Computed values

When a C atom (bonded to 3 H and Si; one of 3 alike) of intact adsorbed SiMe3Cl on bare Cu₂O(111) surface (coverage 0.81 per nm²) is calculated with PBEsol ΔSCF on r²SCAN+rVV10 geometries (remark: not checked against measurements; another termination may be more stable; the surface is metastable, as it has a lower form; includes a rearrangement of the slab; at best metastable, as a reacted form is lower), the ΔEB(C 1s) relative to C bound to one Si and 3 H in gaseous (CH3)3SiCl is -0.42 eV.
When Al on Zr's site next to N on O's site in HfZrO4 in Pc (polar orthorhombic phase, Hf and Zr in alternate (001) planes, charge +1, spin 1/2, on the O site with 1 Hf and 2 Zr at a mean 2.11 Å, about C1 symmetry, nucleus: Zr with 7 O at 2.09 to 2.31 Å, 3.13 Å from the atom with the most spin) is calculated with HSE06 (remark: the isotropic part is numerically unsure by about 3 MHz; the isotropic part lacks core polarization), the zirconium-91 principal hyperfine coupling (smallest in magnitude) is -14.2 MHz, the intermediate-magnitude principal value of the ⁹¹Zr hyperfine tensor is -14.3 MHz and the A(⁹¹Zr) principal value (largest in magnitude) is -21.3 MHz.
We ran HSE06 on r²SCAN geometries on an ordered alloy formed by replacing 1 out of every 8 Ga atoms with Si in gallium nitride (GaN) in P6₃mc (wurtzite structure, neutral Ga7SiN8 cell of symmetry P3m1, in tension along [0001], other stresses relaxed) (remark: not checked against measurements; earlier instabilities weren't tested) and found that its theoretical tensile strength (estimated at the strain of the r2SCAN stress peak) is 23.9 GPa.
When a C atom (in C6H18Cl2GeSbSi2; bonded to 3 H and Si; one of 6 alike) of the adsorbed product of the step O-GeCl3* + Sb(SiMe3)3 → O-GeCl2(Sb(SiMe3)2)* + SiMe3Cl (earlier: GeCl4 binds at O-H and loses Cl as HCl) on α-cristobalite SiO₂(101) slab with single (Q3) silanols at a coverage of 4.9 nm⁻² (coverage 0.61 per nm²) is calculated with HSE06 ΔSCF on r²SCAN+rVV10 geometries (remark: its lab check passed, but had no case like this; the product may have lower forms; less sure, as electrons probably drifted into a level that the hole pulls down), the C 1s binding energy (referenced to the vacuum level of the adsorbate-free surface, calibrated to one measured line) is 289.69 eV.
When an In atom (bonded to 5 O at 2.06 to 2.52 Å) in amorphous 4:1:1 indium-gallium-zinc oxide (defect-free, quenched sample 6) is calculated with LAK on r²SCAN geometries (remark: such values missed their lab check, which had only other elements; a learned potential made the glass), the ¹¹⁵In nuclear quadrupole coupling constant (C_Q) is -202 MHz.
When N(ads) on Mo(110) with an existing CO coverage of 10.7 nm⁻² (1.12 nm² cell) is calculated with rev-vdW-DF2 (remark: this method missed its lab check on clean surfaces), the reaction energy of formation from gaseous NH₃ and gaseous H₂ is 0.00 eV and the ΔΔE_ads vs. clean surface (positive = weaker binding) is 0.94 eV.
We ran harmonic transition-state theory on rev-vdW-DF2 on the Ru(CH₂CHCHCH₂)(CO)₃ + O → Ru(CH₂CHCHCH₂)(CO)₂ + CO₂ reaction with all species adsorbed on Ru(0001) (remark: this method missed its lab check on barriers; a ligand is bound by another atom than usual; the saddle is only one stage's, and another may be higher; DFT didn't follow the whole path) and found that its log10(kf/s⁻¹) at 200 °C, per site at unit coverages is -10.6, its log10(kf/s⁻¹) at 300 °C, per site at unit coverages is -6.3 and its log10(kf/s⁻¹) at 400 °C, per site at unit coverages is -3.4.
We ran r²SCAN+rVV10 on EtSH adsorbed on Ge(110), with one H on each top Ge atom (coverage 0.74 per nm², intact) and found that its Q_Bader(adsorbate), net is -0.01 e and its vacuum energy level shift on adsorption is 0.05 eV.
When Mo diffusion along the coincidence interface of Ru(0001) with O-terminated α-quartz SiO2(0001) (matched at 13:4 surface cells, rotated by 13.9°, SiO2 strained by -0.9% and -0.9%) is calculated with r²SCAN (remark: this method missed its lab check; an idealized interface; a lower path may exist), the diffusion activation energy along [21̄1̄0], including any defect formation is 3.37 eV and the diffusion activation energy along [011̄0], including any defect formation is 3.37 eV.
When a Pbcn TiO₂ (110) slab model (α-PbO₂ prototype, 4 cation layers, no substrate) (indexed on a 4.5 × 5.5 × 4.9 Å cell, with 3 H2O taken up on each face per 35 Å² cell) is calculated with r²SCAN+rVV10 (remark: not checked against measurements; some molecules are loosely bound and turn easily; sensitive to the arrangement of H), the mean M–(μ_3-O) bond distance on the face with the lower vacuum energy level is 1.97 Å, the average Bader charge of O bonded to 3 cations at the surface with the lower vacuum level is -1.18 e, the average bond length of OH bonded to 1 cation on the surface with the lower vacuum level is 1.84 Å, the mean QTAIM charge of OH bonded to 1 cation at the surface with the lower vacuum energy level is -0.55 e, the average bond length of OH bonded to 2 cations on the surface with the lower vacuum level is 2.04 Å and the average net Bader charge of OH with 2 cation neighbors at the lower-vacuum-level surface is -0.61 e.
When O interstitial near the amorphous Al₂O₃/amorphous InGa₃Zn₂O₈ interface (5.4 Å into the amorphous Al2O3 from interface 1, bonded to 1 Al + 1 O at charge 0, bonded to 3 Al at charge -2) is calculated with r²SCAN (remark: one site in one model; the same calculation in HSE06 missed its lab check), the (0/-2) charge transition level above the VBM of amorphous InGa₃Zn₂O₈ is 1.01 eV.
When gaseous AlMe2(NHtBu) (name: (tert-butylamido)dimethylaluminium) is calculated with G0W0@ωB97X-D3(BJ)//ωB97X-D3(BJ) (remark: not checked against measurements), the binding energy of occupied level 8, counted from the highest, with levels of like energy grouped is 13.9 eV, the binding energy of occupied level 9, counted from the highest, with levels of like energy grouped is 14.4 eV, the binding energy of occupied level 10, counted from the highest, with levels of like energy grouped is 15.4 eV, the binding energy of occupied level 11, counted from the highest, with levels of like energy grouped is 16.0 eV, the binding energy of occupied level 12, counted from the highest, with levels of like energy grouped is 18.3 eV and the binding energy of occupied level 13, counted from the highest, with levels of like energy grouped is 21.7 eV.
When a V_{B}-S_{N} pair in zinc-blende boron nitride (charge -2, atom: N with 3 B at 1.47 Å, 1.7 Å from the defect) is calculated with r²SCAN, the net Bader charge on N in the ground state is -2.19 e and the shift in the QTAIM atomic charge of N from its value in the defect-free crystal is 0.00 e.
When the reaction N-Zr(NEtMe)3* + NH3 → N-Zr(NH2)(NEtMe)2* + HNEtMe (co-reactant's ligand exchange; following N-H* + Zr(NEtMe)4 → N-Zr(NEtMe)3* + HNEtMe; the grafted Zr is bonded to one NH and one NH2 of the surface) on β-Si3N4(0001) with 6.0 NH2 and 6.0 NH per nm² (1.50 nm² cell) is calculated with transition-state theory on ωB97M-V//r²SCAN+rVV10 (remark: r2SCAN+rVV10 missed its lab check on barriers), the log10 of the reaction rate per free site in s⁻¹ from the gas at 1 Torr and 100 °C is -2.4, the log10 of the reaction rate per free site in s⁻¹ from the gas at 1 Torr and 200 °C is -1.4, the log10 of the reaction rate per free site in s⁻¹ from the gas at 1 Torr and 300 °C is -0.7, the log10 of the reaction rate per free site in s⁻¹ from the gas at 1 Torr and 400 °C is -0.1, the base-10 logarithm of the rate constant (s⁻¹) at 100 °C, with the adsorbed state as the initial state is 0.5 and the base-10 logarithm of the rate constant (s⁻¹) at 200 °C, with the adsorbed state as the initial state is 3.2.
When a surface Ir atom (bonded to 9 Ir, and to Cl of the adsorbate; level with the adsorbate-free surface's top heavy atom; one of 5 alike) beside the adsorbed product of the step WCl5 → WCl4* + Cl* on pristine iridium (111) substrate (coverage 0.98 per nm²) is calculated with r²SCAN on r²SCAN+rVV10 geometries (remark: the product may have lower forms), the Ir Bader charge (ground state) is 0.06 e, the Bader charge of Ir with the core hole (hole charge included) is -0.10 e and the spread of initial-state Ir 4f7/2 binding-energy shifts over like sites (maximum minus minimum) is 0.13 eV.
We ran HSE06 on a Cᵢ-S_{C} pair in 4H-silicon carbide (on the hexagonal site of C, net spin 1 μB at charge +1 and 0 μB at charge 0, in a metastable form at charge 0) and found that its ΔQ in the one-dimensional configuration coordinate diagram (+1/0) is 1.81 amu^½ Å and its ΔR_max between charge states +1 and 0 is 0.25 Å.
When Al(N(CH3)2)2(iPr-amd) adsorbed on Al/Cu-terminated θ-CuAl2(101) (iPr-amd: N,N'-diisopropylacetamidinate) is calculated with optB88-vdW//rev-vdW-DF2 (remark: the same calculation in rev-vdW-DF2 missed its lab check on binding energies), the ΔG_ads (harmonic approximation, 200 °C, 10 Pa) is -0.27 eV, the ΔG_ads (harmonic approximation, 300 °C, 10 Pa) is 0.10 eV and the ΔG_ads (harmonic approximation, 400 °C, 10 Pa) is 0.46 eV.
We ran r²SCAN+rVV10 on the reaction La* + 3 Cl* + 2 NMe3(g) → La vacancy + LaCl3(NMe3)2(g) at a top La atom (originally bonded to 8 Cl) on LaCl₃(101̄0) facet (1.96 nm² cell) (remark: not checked against measurements) and found that its overall reaction energy, normalised to the number of atoms removed is 2.25 eV.
When a Ga atom (with a share of the trapped electrons; neighbours O at 1.89, 1.91 and 1.99 Å; nearest metal Zn at 2.37 Å; 4.7 Å from the defect) at interstitial H (charge -1; as a hydroxyl; nearest metals Zn at 2.4 Å, Zn at 2.5 Å, Zn at 2.6 Å, Zn at 2.6 Å and Ga at 3.2 Å) in a-GaZnO (Ga:Zn = 1:2) is calculated with HSE06 ΔSCF on r²SCAN geometries (remark: not checked against measurements; a learned potential made the glass; metals trap two of the electrons, and in HSE06 such forms are almost never as stable as charge +1; includes a lasting rearrangement of the glass; without the cell's charged background, about 0.2 eV higher per unit of positive charge), the Ga 2p core-level shift (CLS) from the mean Ga binding energy in the pristine film is -0.92 eV.
We ran HSE06 on a Cuᵢ-Sr_{Hf} pair in monoclinic hafnium oxide in P2₁/c (charge +2, spin 1/2, about C1 symmetry, nucleus: Hf with 7 O at 2.03 to 2.26 Å, 3.12 Å from the atom with the most spin) (remark: the isotropic part lacks core polarization) and found that its A_iso(¹⁷⁷Hf) is -6.49 MHz and its ¹⁷⁷Hf dipolar HFC A_dip (A∥ = A_iso + 2A_dip) is -0.31 MHz.
We ran PBEsol on a foreign Au atom on the (111) crystal face of copper (Cu) in Fm3̄m (unreconstructed, with the B step (close-packed, with a triangular microfacet), on the vicinal (332) surface with terraces 11.7 Å wide, one Au per 7.6 Å of step, with Au as an adatom on the terrace, in an fcc hollow) (remark: converged only to about 0.04 eV) and found that its work-function shift Δφ with respect to the clean surface is -0.11 eV.
When the point defect Cl_{O} in MgZnO₂ in Pmc2₁ (an ordered alloy, on the 2a site with 2 Mg + 2 Zn neighbours at a mean 1.98 Å) is calculated with DD-RSH-CAM, the Cl–Mg nearest-neighbour bond length for charge +1 is 2.37 Å and the Δr(Cl) from the lattice site, q = +1 is 0.10 Å.
When the AlH(CH₃)₂* → Al(CH₃)₂* + H* step on Al-terminated Al₃Ta(110) at a N(CH₃)₂ precoverage of 3.6 nm⁻² (1.4 nm² cell) is calculated with r²SCAN+rVV10//rev-vdW-DF2 (remark: the same calculation in rev-vdW-DF2 missed its lab check on clean surfaces' barriers; the layer rearranges into a higher form than its reference, and a lower one may exist), the reverse barrier referenced to the products adsorbed separately is 0.75 eV.
When diffusion of O in the plane of the coincidence interface of Cu(111) with Si-terminated 3C-SiC(111) (matched at 13:9 surface cells, rotated by 13.9°, SiC strained by -1.4% and -1.4%) is calculated with PBEsol (remark: the same calculation in r2SCAN missed its lab check; an idealized interface), the activation energy for migration of interstitial O along [1̄01] is 1.63 eV and the activation energy for migration of interstitial O along [12̄1] is 1.63 eV.
When the loss of one H atom from adsorbed CH₃CH to the Si/Ti-terminated Ti₅Si₃(0001) surface, leaving CH₂CH* and H* is calculated with harmonic transition-state theory on rev-vdW-DF2 (remark: this method missed its lab check on barriers; the program warned about an electronic state), the log10 k_fwd (s⁻¹) at 200 °C is 5.5, the log10 k_fwd (s⁻¹) at 300 °C is 6.8, the log10 k_fwd (s⁻¹) at 400 °C is 7.8 and the common logarithm of the rate constant of the back reaction in s⁻¹ per site, at 300 °C and unit coverages is -3.2.
We ran HSE06 ΔSCF on r²SCAN+rVV10 geometries on a Ga atom (bonded to 3 Cl, and to 3 O of the surface) of intact adsorbed GaCl3 on bare, unpassivated (0001) surface of the α polymorph of Al₂O₃ (coverage 0.73 per nm²) (remark: its lab check passed, but had no case like this; its calibration, in a metal, may not carry over) and found that its Ga 2p3/2 binding energy (referenced to the vacuum level of the adsorbate-free surface, calibrated to one measured line) is 1124.19 eV.
When a Hᵢ-N_{O} pair in IGZO (InGaZnO₄) in P2/m (with its cations ordered, on the O site with 2 Ga + 2 Zn neighbours at a mean 2.03 Å, net spin 1 μB at charge +1 and 0 μB at charge 0, in a metastable form at charge 0) is calculated with HSE06 (remark: one charge is never the lowest (negative U); the pair isn't bound at some charges), the charge-state transition level (+1/0) referenced to the VBM is 1.39 eV and the charge-state transition level (+1/0) under the CBM is 1.63 eV.
We ran RPBE on r²SCAN geometries on vacancy-assisted silver migration in niobium diboride (NbB₂) in P6/mmm (on Nb's site, paired with a vacancy of Nb) (remark: not checked against measurements; an upper bound; activation energies built on it missed their lab check) and found that its in-plane migration barrier, (001) plane is 5.32 eV, its upper-bound activation energy for migration in three dimensions is 7.69 eV and its energy of the highest solute–vacancy exchange transition state above the lowest-energy solute–vacancy pair is 0.36 eV.
When an In atom (bonded to 6 O at 2.09 to 2.39 Å) in amorphous 2:1:1 indium-gallium-zinc oxide (defect-free, quenched sample 8) is calculated with r²SCAN with semicore states (remark: such values missed their lab check, which had only other elements; a learned potential made the glass), the ¹¹⁵In nuclear quadrupole coupling constant (C_Q) is -237 MHz.
We ran r²SCAN on a Zn atom (bonded to 4 O and 1 H; to 4 O without the defect; 2.11 Å from the defect) at interstitial H (charge -1; as H on metal; nearest metals Ga at 1.6 Å, Zn at 2.1 Å, Ga at 2.3 Å, Ga at 2.9 Å and Ga at 3.1 Å) in a-GaZnO (Ga:Zn = 2:1) (remark: not checked against measurements; a learned potential made the glass; usually not the lowest form at this charge; includes a lasting rearrangement of the glass; without the cell's charged background, about 0.2 eV higher per unit of positive charge; with the core hole its sign may differ) and found that its initial-state contribution to the Zn 1s binding energy shift from the average over Zn atoms in the defect-free film is -0.05 eV and its initial-state Zn 1s core-level binding energy shift relative to the same atom in the defect-free structure is 0.12 eV.
We ran r²SCAN with a full core hole on an O atom (of a hydroxyl; neighbours Zn at 2.06 Å (which has 4 O), In at 2.16 Å (5 O), In at 2.30 Å (6 O); H at 1.019 Å; 1.02 Å from the defect) at interstitial H (charge +1; as a hydroxyl; nearest metals Zn at 2.3 Å, Zn at 2.4 Å, In at 2.6 Å, In at 2.8 Å and In at 2.9 Å) in a-InZnO (In:Zn = 1:3) (remark: such values missed their lab check; a learned potential made the glass) and found that its E_onset(with defect) − E_onset(without defect) for the same atom's O K-edge absorption is 1.66 eV and its shift of the intensity-weighted mean energy of the O K-edge absorption vs. the same atom with the defect absent is 1.23 eV.
When one NH3 molecule in amorphous GeSe₂ network (at one cell's bottleneck, centred 2.15 Å from the nearest atom of the undisturbed glass, closest contact H to Se 2.62 Å) is calculated with r²SCAN on r²SCAN+rVV10 geometries (remark: not checked against measurements; a learned potential made the glass; one of the path's saddles is unconfirmed, so the barrier may be too low; a lower path may be missing), the activation energy for permeation, from the gas phase to the top of the easiest path through the glass is 0.47 eV and the diffusion barrier (highest point on the lowest-barrier path through the glass, relative to the lowest-energy site) is 1.33 eV.